First-principles data

Within r2SCAN meta-GGA, Sc₃Ir₄Al in Pmmm is found to have a ⟨q_Bader⟩(Sc) of 1.63 e, a ⟨q_Bader⟩(Ir) of -1.74 e and a ⟨q_Bader⟩(Al) of 2.08 e.